Relaxed structures from a DFT study of a neutral Ga atom on Si's site in clean Si(001)-2×1, with its top layer of Ge

They can include metastable forms and reference structures, such as a clean host or a free molecule. Learned potentials proposed many of the starting structures, and made any amorphous part.

A slab (GaGe16H32Si207, net moment 1 μB), relaxed in r2SCAN+rVV10 with the first 64 atoms held:
256
Lattice="15.3748 0 0 0 15.3748 0 0 0 32.5" pbc="T T F"
H 1.133 1.922 6
H 2.711 1.922 6
H 4.977 1.922 6
H 6.554 1.922 6
H 8.82 1.922 6
H 10.398 1.922 6
H 12.664 1.922 6
H 14.242 1.922 6
H 1.133 5.766 6
H 2.711 5.766 6
H 4.977 5.766 6
H 6.554 5.766 6
H 8.82 5.766 6
H 10.398 5.766 6
H 12.664 5.766 6
H 14.242 5.766 6
H 1.133 9.609 6
H 2.711 9.609 6
H 4.977 9.609 6
H 6.554 9.609 6
H 8.82 9.609 6
H 10.398 9.609 6
H 12.664 9.609 6
H 14.242 9.609 6
H 1.133 13.453 6
H 2.711 13.453 6
H 4.977 13.453 6
H 6.554 13.453 6
H 8.82 13.453 6
H 10.398 13.453 6
H 12.664 13.453 6
H 14.242 13.453 6
Si 0 1.922 6.968
Si 3.844 1.922 6.968
Si 7.687 1.922 6.968
Si 11.531 1.922 6.968
Si 0 5.766 6.968
Si 3.844 5.766 6.968
Si 7.687 5.766 6.968
Si 11.531 5.766 6.968
Si 0 9.609 6.968
Si 3.844 9.609 6.968
Si 7.687 9.609 6.968
Si 11.531 9.609 6.968
Si 0 13.453 6.968
Si 3.844 13.453 6.968
Si 7.687 13.453 6.968
Si 11.531 13.453 6.968
Si 0 0 8.327
Si 3.844 0 8.327
Si 7.687 0 8.327
Si 11.531 0 8.327
Si 0 3.844 8.327
Si 3.844 3.844 8.327
Si 7.687 3.844 8.327
Si 11.531 3.844 8.327
Si 0 7.687 8.327
Si 3.844 7.687 8.327
Si 7.687 7.687 8.327
Si 11.531 7.687 8.327
Si 0 11.531 8.327
Si 3.844 11.531 8.327
Si 7.687 11.531 8.327
Si 11.531 11.531 8.327
Si 1.922 0 9.681
Si 5.766 0 9.687
Si 9.609 0 9.681
Si 13.453 0 9.687
Si 1.922 3.844 9.682
Si 5.765 3.844 9.687
Si 9.609 3.844 9.681
Si 13.453 3.844 9.687
Si 1.922 7.687 9.682
Si 5.766 7.687 9.687
Si 9.609 7.687 9.682
Si 13.453 7.687 9.687
Si 1.922 11.532 9.682
Si 5.766 11.531 9.687
Si 9.609 11.531 9.681
Si 13.453 11.531 9.687
Si 1.922 1.922 11.037
Si 5.766 1.922 11.047
Si 9.609 1.922 11.037
Si 13.453 1.921 11.047
Si 1.922 5.765 11.038
Si 5.766 5.765 11.048
Si 9.609 5.765 11.037
Si 13.453 5.765 11.048
Si 1.922 9.61 11.037
Si 5.766 9.609 11.047
Si 9.609 9.609 11.037
Si 13.453 9.61 11.048
Si 1.923 13.454 11.039
Si 5.766 13.453 11.048
Si 9.609 13.453 11.037
Si 13.452 13.453 11.047
Si 0.006 1.921 12.4
Si 3.839 1.922 12.401
Si 7.693 1.921 12.401
Si 11.525 1.923 12.401
Si 0.006 5.765 12.402
Si 3.838 5.765 12.402
Si 7.693 5.765 12.402
Si 11.525 5.766 12.401
Si 0.006 9.61 12.401
Si 3.838 9.609 12.401
Si 7.693 9.609 12.401
Si 11.525 9.61 12.401
Si 0.005 13.454 12.4
Si 3.839 13.453 12.403
Si 7.694 13.453 12.402
Si 11.524 13.454 12.402
Si 0.003 0 13.761
Si 3.833 0.001 13.762
Si 7.693 0 13.761
Si 11.516 0.001 13.761
Si 0.012 3.841 13.759
Si 3.838 3.842 13.76
Si 7.7 3.842 13.76
Si 11.524 3.844 13.761
Si 0.006 7.687 13.759
Si 3.832 7.688 13.76
Si 7.693 7.687 13.76
Si 11.518 7.688 13.76
Si 0.015 11.533 13.759
Si 3.839 11.53 13.761
Si 7.701 11.53 13.76
Si 11.524 11.532 13.76
Si 5.764 0.002 15.104
Si 9.604 0.003 15.141
Si 13.445 0.007 15.101
Si 1.925 3.839 15.138
Si 5.77 3.842 15.1
Si 9.612 3.844 15.14
Si 13.457 3.844 15.099
Si 1.918 7.685 15.137
Si 5.762 7.687 15.1
Si 9.605 7.688 15.139
Si 13.448 7.689 15.098
Si 1.927 11.53 15.14
Si 5.772 11.529 15.101
Si 9.613 11.531 15.14
Si 13.459 11.537 15.096
Si 1.917 15.37 15.135
Si 13.453 5.766 16.447
Si 13.456 9.615 16.445
Si 13.455 13.459 16.448
Si 1.916 1.913 16.502
Si 5.768 1.924 16.457
Si 9.606 1.924 16.51
Si 13.442 1.927 16.458
Si 1.921 5.762 16.502
Si 5.764 5.764 16.45
Si 9.608 5.766 16.506
Si 1.923 9.607 16.505
Si 5.77 9.607 16.454
Si 9.611 9.609 16.507
Si 1.927 13.452 16.508
Si 5.766 13.451 16.451
Si 9.609 13.454 16.506
Si 3.866 1.906 17.831
Si 7.66 1.932 17.849
Si 15.341 1.919 17.835
Si 3.869 5.756 17.834
Si 7.657 5.765 17.838
Si 11.561 5.77 17.833
Si 15.346 5.764 17.834
Si 3.874 9.6 17.836
Si 7.663 9.604 17.844
Si 11.566 9.617 17.831
Si 15.346 9.61 17.834
Si 3.878 13.446 17.844
Si 7.658 13.452 17.838
Si 11.562 13.465 17.832
Si 15.349 13.454 17.835
Si 11.548 1.936 17.852
Si 7.657 0.001 19.196
Si 11.59 0.007 19.202
Si 15.346 -0.001 19.196
Si 3.853 3.825 19.182
Si 15.3 3.84 19.191
Si 7.619 3.856 19.215
Si 11.533 3.866 19.213
Si 3.912 7.677 19.193
Si 7.666 7.679 19.205
Si 11.611 7.694 19.185
Si 15.352 7.687 19.19
Si 3.876 11.519 19.199
Si 7.627 11.529 19.2
Si 11.565 11.544 19.185
Si 15.316 11.533 19.192
Si 3.912 15.367 19.205
Si 9.655 7.705 20.448
Si 9.621 0.024 20.465
Si 1.887 3.834 20.455
Si 9.568 3.919 20.508
Si 1.947 7.683 20.457
Si 1.903 11.524 20.461
Si 9.598 11.558 20.454
Si 1.943 15.37 20.463
Si 13.475 0.001 20.646
Si 5.713 3.825 20.631
Si 13.421 3.847 20.64
Si 5.788 7.657 20.645
Si 13.486 7.684 20.642
Si 13.433 11.537 20.635
Si 5.749 11.507 20.651
Si 5.797 15.365 20.657
Si 1.918 1.917 21.805
Si 9.603 1.957 21.791
Si 1.9 5.758 21.79
Si 1.931 9.602 21.803
Si 9.624 9.628 21.77
Si 1.922 13.446 21.799
Si 9.607 13.474 21.809
Si 9.642 5.859 21.876
Si 13.449 1.927 22.032
Si 5.717 5.729 22.028
Si 13.469 5.76 22.039
Si 5.78 9.573 22.041
Si 13.467 9.615 22.02
Si 5.766 13.431 22.044
Si 13.454 13.452 22.038
Si 5.767 1.917 22.051
Si 3.762 1.783 23.311
Si 11.442 1.828 23.284
Si 0.071 2.048 23.306
Si 7.783 2.03 23.307
Si 0.078 5.629 23.301
Si 3.732 5.876 23.281
Si 11.507 5.915 23.335
Si 3.777 9.459 23.308
Si 11.468 9.484 23.275
Si 7.808 9.634 23.265
Si 0.083 9.733 23.299
Si 0.08 13.319 23.301
Si 7.76 13.257 23.315
Si 3.763 13.564 23.303
Si 11.453 13.586 23.308
Ga 7.668 5.481 23.392
Ge 2.885 3.831 24.115
Ge 0.938 7.681 24.113
Ge 2.909 11.509 24.114
Ge 10.582 11.521 24.111
Ge 8.657 15.319 24.112
Ge 0.934 15.371 24.114
Ge 10.59 3.873 24.159
Ge 8.735 7.561 24.154
Ge 11.02 0.023 24.914
Ge 0.511 3.839 24.92
Ge 3.316 7.661 24.911
Ge 11.101 7.719 24.946
Ge 8.218 11.436 24.925
Ge 0.529 11.524 24.914
Ge 3.312 15.36 24.916
Ge 8.281 3.711 25.076

A slab (GaGe16H32Si207, net moment 1 μB), relaxed in r2SCAN+rVV10 with the first 64 atoms held:
256
Lattice="15.3748 0 0 0 15.3748 0 0 0 32.5" pbc="T T F"
H 1.133 1.922 6
H 2.711 1.922 6
H 4.977 1.922 6
H 6.554 1.922 6
H 8.82 1.922 6
H 10.398 1.922 6
H 12.664 1.922 6
H 14.242 1.922 6
H 1.133 5.766 6
H 2.711 5.766 6
H 4.977 5.766 6
H 6.554 5.766 6
H 8.82 5.766 6
H 10.398 5.766 6
H 12.664 5.766 6
H 14.242 5.766 6
H 1.133 9.609 6
H 2.711 9.609 6
H 4.977 9.609 6
H 6.554 9.609 6
H 8.82 9.609 6
H 10.398 9.609 6
H 12.664 9.609 6
H 14.242 9.609 6
H 1.133 13.453 6
H 2.711 13.453 6
H 4.977 13.453 6
H 6.554 13.453 6
H 8.82 13.453 6
H 10.398 13.453 6
H 12.664 13.453 6
H 14.242 13.453 6
Si 0 1.922 6.968
Si 3.844 1.922 6.968
Si 7.687 1.922 6.968
Si 11.531 1.922 6.968
Si 0 5.766 6.968
Si 3.844 5.766 6.968
Si 7.687 5.766 6.968
Si 11.531 5.766 6.968
Si 0 9.609 6.968
Si 3.844 9.609 6.968
Si 7.687 9.609 6.968
Si 11.531 9.609 6.968
Si 0 13.453 6.968
Si 3.844 13.453 6.968
Si 7.687 13.453 6.968
Si 11.531 13.453 6.968
Si 0 0 8.327
Si 3.844 0 8.327
Si 7.687 0 8.327
Si 11.531 0 8.327
Si 0 3.844 8.327
Si 3.844 3.844 8.327
Si 7.687 3.844 8.327
Si 11.531 3.844 8.327
Si 0 7.687 8.327
Si 3.844 7.687 8.327
Si 7.687 7.687 8.327
Si 11.531 7.687 8.327
Si 0 11.531 8.327
Si 3.844 11.531 8.327
Si 7.687 11.531 8.327
Si 11.531 11.531 8.327
Si 1.922 0 9.683
Si 5.766 0 9.687
Si 9.609 0 9.682
Si 13.453 0.001 9.687
Si 1.922 3.844 9.682
Si 5.766 3.844 9.687
Si 9.609 3.844 9.681
Si 13.453 3.844 9.687
Si 1.922 7.687 9.681
Si 5.766 7.687 9.686
Si 9.609 7.687 9.681
Si 13.453 7.687 9.687
Si 1.922 11.531 9.682
Si 5.766 11.531 9.687
Si 9.609 11.531 9.681
Si 13.452 11.531 9.687
Si 1.922 1.922 11.038
Si 5.767 1.922 11.047
Si 9.609 1.922 11.038
Si 13.453 1.922 11.048
Si 1.922 5.766 11.038
Si 5.766 5.766 11.048
Si 9.609 5.766 11.038
Si 13.452 5.766 11.048
Si 1.923 9.609 11.037
Si 5.766 9.609 11.047
Si 9.609 9.609 11.037
Si 13.452 9.609 11.047
Si 1.922 13.452 11.04
Si 5.766 13.453 11.048
Si 9.609 13.453 11.037
Si 13.451 13.453 11.047
Si 0.006 1.922 12.401
Si 3.839 1.924 12.401
Si 7.694 1.922 12.402
Si 11.525 1.923 12.402
Si 0.005 5.767 12.401
Si 3.839 5.767 12.401
Si 7.694 5.766 12.402
Si 11.524 5.766 12.402
Si 0.006 9.608 12.399
Si 3.839 9.608 12.4
Si 7.694 9.607 12.401
Si 11.524 9.608 12.401
Si 0.003 13.451 12.4
Si 3.84 13.454 12.402
Si 7.694 13.452 12.402
Si 11.523 13.453 12.402
Si 0.007 -0.001 13.758
Si 3.835 0.003 13.761
Si 7.695 0 13.761
Si 11.518 0.001 13.76
Si 0.012 3.845 13.76
Si 3.84 3.845 13.76
Si 7.701 3.844 13.761
Si 11.524 3.845 13.762
Si 0.005 7.688 13.761
Si 3.834 7.688 13.761
Si 7.694 7.687 13.762
Si 11.517 7.688 13.762
Si 0.006 11.528 13.758
Si 3.839 11.529 13.758
Si 7.7 11.529 13.759
Si 11.522 11.53 13.76
Si 1.921 0.001 15.135
Si 5.766 0.002 15.103
Si 9.605 0.001 15.141
Si 13.45 -0.001 15.096
Si 1.926 3.847 15.136
Si 5.772 3.846 15.101
Si 9.613 3.846 15.142
Si 13.456 3.846 15.101
Si 1.919 7.689 15.137
Si 5.764 7.687 15.104
Si 9.605 7.687 15.143
Si 13.447 7.688 15.101
Si 1.923 11.532 15.129
Si 5.771 11.527 15.099
Si 9.611 11.527 15.14
Si 13.451 11.524 15.102
Si 13.454 1.92 16.446
Si 5.768 13.449 16.447
Si 13.456 13.45 16.444
Si 1.922 1.924 16.5
Si 5.773 1.927 16.455
Si 9.612 1.924 16.509
Si 1.923 5.768 16.505
Si 5.77 5.765 16.456
Si 9.61 5.766 16.512
Si 13.451 5.769 16.453
Si 1.916 9.616 16.497
Si 5.767 9.608 16.457
Si 9.604 9.607 16.512
Si 13.438 9.603 16.461
Si 1.928 13.451 16.498
Si 9.609 13.451 16.504
Si 3.872 1.923 17.83
Si 7.666 1.933 17.848
Si 11.565 1.923 17.836
Si 15.347 1.925 17.831
Si 3.873 5.772 17.837
Si 7.662 5.765 17.848
Si 11.56 5.768 17.844
Si 15.347 5.768 17.836
Si 3.864 9.62 17.829
Si 15.342 9.613 17.83
Si 3.876 13.448 17.834
Si 7.658 13.447 17.835
Si 11.563 13.449 17.828
Si 15.353 13.452 17.826
Si 7.658 9.604 17.851
Si 11.543 9.594 17.858
Si 3.909 -0.001 19.184
Si 3.87 3.844 19.188
Si 11.565 3.845 19.196
Si 15.307 3.845 19.193
Si 7.64 3.852 19.222
Si 3.891 7.705 19.184
Si 7.651 7.68 19.217
Si 11.562 7.67 19.233
Si 15.337 7.694 19.188
Si 3.879 11.532 19.202
Si 7.625 11.53 19.204
Si 11.559 11.533 19.195
Si 15.318 11.535 19.188
Si 7.663 15.371 19.185
Si 11.606 15.369 19.184
Si 15.358 15.373 19.182
Si 9.639 15.355 20.442
Si 1.898 3.842 20.453
Si 9.614 3.853 20.489
Si 9.596 7.643 20.527
Si 1.931 7.692 20.454
Si 1.904 11.531 20.46
Si 9.592 11.521 20.466
Si 1.95 15.373 20.454
Si 13.433 3.85 20.65
Si 5.736 3.859 20.64
Si 5.76 7.708 20.635
Si 13.473 7.693 20.645
Si 13.438 11.537 20.632
Si 5.789 15.372 20.627
Si 13.492 15.371 20.628
Si 5.75 11.529 20.661
Si 1.933 1.921 21.793
Si 9.685 1.902 21.771
Si 1.879 5.766 21.787
Si 1.93 9.609 21.801
Si 9.621 9.607 21.815
Si 9.621 13.449 21.802
Si 1.93 13.454 21.799
Si 9.637 5.712 21.919
Si 5.746 1.924 22.007
Si 13.476 1.91 22.02
Si 5.663 5.789 22.005
Si 13.458 5.78 22.043
Si 13.47 9.624 22.024
Si 5.77 13.466 22.038
Si 13.469 13.455 22.024
Si 5.789 9.61 22.065
Si 7.778 1.93 23.22
Si 3.768 1.799 23.306
Si 11.491 1.8 23.285
Si 0.09 2.047 23.291
Si 0.065 5.637 23.302
Si 3.701 5.912 23.28
Si 11.497 5.892 23.343
Si 3.773 9.483 23.308
Si 11.485 9.503 23.301
Si 0.085 9.741 23.299
Si 7.801 9.782 23.338
Si 0.086 13.324 23.3
Si 7.772 13.345 23.308
Si 3.771 13.587 23.305
Si 11.474 13.577 23.292
Ga 7.547 5.898 23.428
Ge 0.946 0 24.111
Ge 2.892 3.851 24.105
Ge 0.93 7.688 24.115
Ge 2.91 11.535 24.114
Ge 10.606 11.542 24.117
Ge 8.737 15.342 24.116
Ge 8.633 3.93 24.153
Ge 8.752 7.803 24.209
Ge 11.055 3.825 24.474
Ge 3.323 0.004 24.916
Ge 11.105 0.004 24.907
Ge 0.516 3.838 24.908
Ge 3.305 7.689 24.916
Ge 11.135 7.728 24.929
Ge 0.532 11.533 24.913
Ge 8.231 11.58 24.93
